Computed values

When In2Te3 (Fmm2, #42) is calculated with r2SCAN+D3(BJ), the D_calc is 6.333 g cm⁻³, the mean nearest-neighbour distance is 2.923 angstrom, the a-axis length is 4.256 angstrom, the unit-cell parameter b is 20.68 angstrom, the length of lattice vector c is 7.298 angstrom and the mean bond length between the In site and its 6 nearest neighbours is 3.011 angstrom. Measurements on In2Te3 (cubic, F-43m) find a density of 5.75 g/cm³ (298 K).

When LaAlSe3 (R-3c) is calculated with DFT (r2SCAN), the D_calc is 5.589 g cm⁻³, the mean nearest-neighbour distance is 2.627 angstrom, the a-axis length is 7.158 angstrom, the length of lattice vector c is 16.18 angstrom and the mean bond length between the Se site and its 2 nearest neighbours is 2.545 angstrom.

When Ti2NiS4 (C2/m, #12) is calculated with DFT-PBEsol, the D_calc is 4.391 g cm⁻³, the mean nearest-neighbour distance is 2.340 angstrom, the a-axis length is 12.49 angstrom, the unit-cell parameter b is 3.342 angstrom, the length of lattice vector c is 5.762 angstrom and the ∠(a, c) of the conventional cell is 117.2 °.

When fcc Kr (Fm-3m, #225) is calculated with r2SCAN+D3(BJ), the D_calc is 3.005 g cm⁻³, the mean nearest-neighbour distance is 4.031 angstrom, the a-axis length is 5.701 angstrom and the mean bond length between the Kr site and its 12 nearest neighbours is 4.031 angstrom. Measurements on it find a density of 3.09 g/cm³ (solid, solidified gas) and a = 5.6 Å (fcc, 20 K).

We ran DFT-PBEsol on Pb3AlPd2 (Fmm2, #42) and found that its D_calc is 11.24 g cm⁻³, its mean nearest-neighbour distance is 2.821 angstrom, its a-axis length is 5.720 angstrom, its unit-cell parameter b is 9.191 angstrom, its length of lattice vector c is 9.685 angstrom and its mean bond length between the Al site and its 15 nearest neighbours is 3.306 angstrom.

When CoMn4Ta5 (P4/mmm, #123) is calculated with DFT-PBEsol, the D_calc is 14.15 g cm⁻³, the mean nearest-neighbour distance is 2.616 angstrom, the a-axis length is 3.027 angstrom, the length of lattice vector c is 15.15 angstrom and the mean bond length between the Ta site and its 8 nearest neighbours is 2.623 angstrom.

We ran DFT (r2SCAN) on V5TaC4 (P4/m, #83) and found that its D_calc is 8.201 g cm⁻³, its mean nearest-neighbour distance is 2.175 angstrom, its a-axis length is 5.768 angstrom, its length of lattice vector c is 2.944 angstrom and its mean bond length between the Ta site and its 4 nearest neighbours is 2.240 angstrom.

We ran DFT-PBEsol on Y2Mn3NiSi4 (P-4m2) and found that its D_calc is 5.716 g cm⁻³, its mean nearest-neighbour distance is 2.445 angstrom, its a-axis length is 3.872 angstrom, its length of lattice vector c is 9.952 angstrom and its mean bond length between the Ni site and its 4 nearest neighbours is 2.272 angstrom.

When Sn2STe (Amm2) is calculated with r2SCAN+rVV10, the D_calc is 5.886 g cm⁻³, the mean nearest-neighbour distance is 2.730 angstrom, the a-axis length is 4.336 angstrom, the unit-cell parameter b is 4.346 angstrom, the length of lattice vector c is 11.89 angstrom and the mean first-shell distance at the Sn site is 2.965 angstrom.

We ran DFT (r2SCAN) on CoMo5Nb6 (Immm, #71) and found that its D_calc is 9.313 g cm⁻³, its mean nearest-neighbour distance is 2.750 angstrom, its a-axis length is 4.513 angstrom, its unit-cell parameter b is 6.381 angstrom, its length of lattice vector c is 13.57 angstrom and its mean bond length between the Co site and its 14 nearest neighbours is 2.937 angstrom.

We ran DFT-PBEsol on LuBr3 (P63/m, #176) and found that its D_calc is 5.381 g cm⁻³, its mean nearest-neighbour distance is 2.760 angstrom, its a-axis length is 8.982 angstrom, its length of lattice vector c is 3.663 angstrom and its mean bond length between the Lu site and its 9 nearest neighbours is 3.081 angstrom. In the lab, LuBr3 (R-3) shows a density of 5.17 g/cm³ (given as specific gravity).

We ran HSE06+D3 on C6H4F4Br2As2 (P-1, #2) and found that its D_calc is 2.522 g cm⁻³, its mean nearest-neighbour distance is 1.350 angstrom, its a-axis length is 6.095 angstrom, its unit-cell parameter b is 6.664 angstrom, its length of lattice vector c is 8.821 angstrom and its mean bond length between the As site and its 2 nearest neighbours is 1.849 angstrom.

When Ni3ZrGe2 (P63/mmc, #194) is calculated with DFT (r2SCAN), the D_calc is 8.294 g cm⁻³, the mean nearest-neighbour distance is 2.431 angstrom, the a-axis length is 3.959 angstrom, the length of lattice vector c is 12.17 angstrom and the mean bond length between the Zr site and its 14 nearest neighbours is 2.938 angstrom.

When InPt2Cr (P4/mmm, #123) is calculated with DFT (r2SCAN), the D_calc is 14.22 g cm⁻³, the mean nearest-neighbour distance is 2.813 angstrom, the a-axis length is 4.123 angstrom, the length of lattice vector c is 3.828 angstrom and the mean bond length between the In site and its 12 nearest neighbours is 2.847 angstrom.

We ran r2SCAN+D3(BJ) on C14H4Se12 (P-1, #2) and found that its D_calc is 3.600 g cm⁻³, its mean nearest-neighbour distance is 1.494 angstrom, its a-axis length is 6.446 angstrom, its unit-cell parameter b is 6.580 angstrom, its length of lattice vector c is 12.86 angstrom and its mean bond length between the Se site and its 2 nearest neighbours is 1.901 angstrom.

We ran DFT-PBEsol on Pb3Ge5Se2Te6 (Cm) and found that its D_calc is 7.167 g cm⁻³, its mean nearest-neighbour distance is 2.855 angstrom, its a-axis length is 7.460 angstrom, its unit-cell parameter b is 4.237 angstrom, its length of lattice vector c is 28.06 angstrom and its ∠(a, c) of the conventional cell is 94.49 °.

We ran DFT (r2SCAN) on α-FeNaO2 (remark: not the ground state) and found that its D_calc is 4.376 g cm⁻³, its mean nearest-neighbour distance is 2.129 angstrom, its a-axis length is 3.017 angstrom, its length of lattice vector c is 16.01 angstrom and its mean bond length between the Fe site and its 6 nearest neighbours is 2.055 angstrom. Experimentally, it has a = 3.027, c = 16.12 Å (α). Experimentally, FeNaO2 (phase not stated) has a density of 4.05 g/cm³.

When C6F6 (P21/c) is calculated with r2SCAN+D3(BJ), the D_calc is 2.151 g cm⁻³, the mean nearest-neighbour distance is 1.327 angstrom, the a-axis length is 6.384 angstrom, the length of lattice vector c is 13.75 angstrom, the ∠(a, c) of the conventional cell is 115.1 ° and the mean first-shell distance at the F site is 1.327 angstrom. In the lab, C6F6 (phase not stated) shows a density of 2.7 g/cm³.

We ran DFT (r2SCAN) on V4FeTe4 (I4/m) and found that its D_calc is 6.853 g cm⁻³, its mean nearest-neighbour distance is 2.589 angstrom, its a-axis length is 9.653 angstrom, its length of lattice vector c is 4.005 angstrom and its mean bond length between the Te site and its 6 nearest neighbours is 2.802 angstrom.

When HfNb3Mo3Al (R3) is calculated with DFT (r2SCAN), the D_calc is 9.358 g cm⁻³, the mean nearest-neighbour distance is 2.638 angstrom, the a-axis length is 7.291 angstrom, the length of lattice vector c is 8.926 angstrom and the mean bond length between the Hf site and its 12 nearest neighbours is 2.885 angstrom.

We ran r2SCAN+D3(BJ) on C12H18Cd2Cl4N6Se2 (P-1, #2) and found that its D_calc is 2.390 g cm⁻³, its mean nearest-neighbour distance is 1.348 angstrom, its a-axis length is 7.672 angstrom, its unit-cell parameter b is 8.682 angstrom, its length of lattice vector c is 8.779 angstrom and its mean first-shell distance at the Se site is 1.852 angstrom.

When Cu3AsS3Se (Ama2, #40) is calculated with DFT (r2SCAN), the D_calc is 4.840 g cm⁻³, the mean nearest-neighbour distance is 2.278 angstrom, the a-axis length is 7.504 angstrom, the unit-cell parameter b is 7.580 angstrom and the length of lattice vector c is 10.63 angstrom.

We ran DFT-PBEsol on Si3NbO8 (Cmmm, #65) and found that its D_calc is 4.818 g cm⁻³, its mean nearest-neighbour distance is 1.847 angstrom, its unit-cell parameter b is 9.677 angstrom, its length of lattice vector c is 2.753 angstrom and its mean bond length between the Si site and its 8 nearest neighbours is 2.046 angstrom.

When Na3SeO4F (I4/mcm, #140) is calculated with DFT (r2SCAN), the D_calc is 3.364 g cm⁻³, the mean nearest-neighbour distance is 1.986 angstrom, the a-axis length is 6.469 angstrom, the length of lattice vector c is 10.90 angstrom and the mean first-shell distance at the Na site is 2.529 angstrom.